{"formula": "the reaction CH3CH2CH2CH3* → CH3CH2CH2CH2* + H* on Si-terminated C54-TiSi2(111)", "xc": "r2SCAN+rVV10//rev-vdW-DF2", "remark": "not checked against measurements", "reaction energy for separately adsorbed reactants and products [eV]": 0.08}
{"formula": "amorphous 3:1:1 indium-gallium-zinc oxide", "case": "O atom (bonded to 2 In and 1 Ga; 3.28 Å from the defect) at an O vacancy (charge +2; the missing O was bonded to 2 In, 1 Ga and 1 Zn; nearest metals Zn at 2.1 Å, In at 2.5 Å, In at 2.5 Å, Ga at 2.7 Å and In at 3.5 Å)", "xc": "DFT (r2SCAN)", "remark": "such values missed their lab check; a learned potential made the glass; includes a lasting rearrangement of the glass", "C_Q (e²qQ/h) of ¹⁷O [MHz]": 2.92, "electric-field-gradient (EFG) asymmetry η": 0.57}
{"formula": "amorphous 2:1:1 indium-gallium-zinc oxide", "case": "In atom (neighbours O at 2.05, 2.07, 2.15, 2.21 and 2.33 Å; nearest metal In at 3.16 Å; 2.75 Å from the defect) at interstitial H (charge +1; as a hydroxyl; nearest metals Ga at 2.5 Å, Zn at 2.6 Å, In at 2.7 Å, Zn at 2.8 Å and In at 3.0 Å)", "xc": "DFT (r2SCAN)", "remark": "not checked against measurements; a learned potential made the glass; includes a lasting rearrangement of the glass; without the cell's charged background, about 0.2 eV higher per unit of positive charge; with the core hole its sign may differ", "initial-state indium 1s core-electron binding energy minus its mean value in the film without defects [eV]": 0.34, "change in the atom's initial-state In 1s binding energy on introducing the defect [eV]": 0.43}
{"formula": "the reaction cyclo[C(CH2CH3)CH2CH2CH2CHCH]* → cyclo[C(CH2CH3)CH2CH2CHCHCH]* + H* on Ru(10-15)", "xc": "harmonic transition-state theory on optB88-vdW//rev-vdW-DF2", "remark": "the same calculation in rev-vdW-DF2 missed its lab check on barriers", "base-10 logarithm of the forward reaction rate constant in s⁻¹ at 200 °C": 10.1, "base-10 logarithm of the forward reaction rate constant in s⁻¹ at 300 °C": 10.8, "base-10 logarithm of the forward reaction rate constant in s⁻¹ at 400 °C": 11.2, "log10 of the reverse rate coefficient in s⁻¹ per surface site at 300 °C, for unit coverages of the reacting species": 6.4}
{"formula": "perovskite polymorph of SrZrO3", "case": "(001) film, +3% biaxial epitaxial strain, Pnma, apc ≤ bpc", "xc": "r2SCAN+rVV10", "remark": "this method missed its lab check; r2SCAN+rVV10 missed a lab check of how strain shifts anatase's soft mode", "frequency of the a-polarised soft phonon [1/cm]": 91, "frequency of the soft mode polarized along b [1/cm]": 91, "soft TO mode frequency for E ∥ c [1/cm]": 119, "relative weight of the soft mode in the phonon part of the permittivity (E ∥ a)": 0.38, "relative contribution of the soft mode to the lattice dielectric constant along b": 0.38, "soft-mode fraction of the ionic dielectric constant along c": 0.38}
{"formula": "tungsten nitride (WN)", "sg": "Pm-3m, #221", "case": "Li_W center", "xc": "PBEsol on r2SCAN geometries", "remark": "not checked against measurements", "Li impurity formation energy, referenced to bulk Li and bulk W [eV]": 1.81}
{"formula": "the gas-phase reaction SiCl2F2 → SiClF2 + Cl", "xc": "RPBE//PBE0-D3(BJ)", "reaction enthalpy at 298 K [kJ/mol]": 431.9}
{"formula": "titanium nitride (TiN)", "sg": "Fm-3m, #225", "case": "substrate-free layer, 2.96 nm thick, parallel to the (100) plane, 14 monolayers", "xc": "PBEsol on rescaled r2SCAN geometries", "remark": "this method missed its lab check on elements' work functions", "work function [eV]": 2.97}